Computed values

We ran HSE06 (relaxed in HSE06) on H interstitial defect in amorphous InGaZnO4, cooling rate = 3 K/ps (electron chemical potential at the CBM, ½H2 as the reservoir) (remark: a learned potential made the glass; not checked against measurements; some of its traps are shallow in r2SCAN, and may ionise in a larger cell) and found that its site-to-site variation (standard deviation) of ΔHf for the defect with charge -1 is 0.32 eV.